At the r2SCAN+U level, Li3Co3MnO8 (C2/m) shows a per-atom electron population of the occupied Co(3d) states of 7.2, an occupied Co 3d band centre relative to the VBM of -2.08 eV, a per-atom electron population of the occupied Mn(3d) states of 4.8, an occupied Mn 3d band centre relative to the VBM of -4.44 eV, a per-atom electron population of the occupied O(2p) states of 5.0 and an occupied O 2p band centre relative to the VBM of -3.43 eV. According to r2SCAN+U, VScNaF6 (P4_2nm, tetragonal) has a per-atom electron population of the occupied Sc(3d) states of 1.0, an occupied Sc 3d band centre relative to the VBM of -6.91 eV, a per-atom electron population of the occupied V(3d) states of 3.4, an occupied V 3d band centre relative to the VBM of -0.69 eV, a per-atom electron population of the occupied F(2p) states of 5.7 and an occupied F 2p band centre relative to the VBM of -6.22 eV. At the DFT (r2SCAN) level, Sn2Ni2Ca (I4/mmm, tetragonal) shows a per-atom electron population of the occupied Ni(3d) states of 9.0, a band center ε_3d − EF of occupied Ni states of -1.75 eV, a per-atom electron population of the occupied Sn(5s) states of 1.5, a band center ε_5s − EF of occupied Sn states of -7.81 eV, a per-atom electron population of the occupied Sn(5p) states of 3.3 and a band center ε_5p − EF of occupied Sn states of -2.94 eV. At the DFT (r2SCAN) level, La2Pt3AgAl4 (P-4m2) shows a per-atom electron population of the occupied Ag(4d) states of 9.7, a band center ε_4d − EF of occupied Ag states of -5.62 eV, a per-atom electron population of the occupied Al(3p) states of 2.1 and a band center ε_3p − EF of occupied Al states of -2.98 eV.